Simulation summary

compound  space group  functional  mean interatomic distance between niobium and its 6 nearest neighbouring atoms [Å]  mean interatomic distance between tantalum and its 6 nearest neighbouring atoms [Å]
TaNb3Se3S3  Pm  r2SCAN  2.612  2.580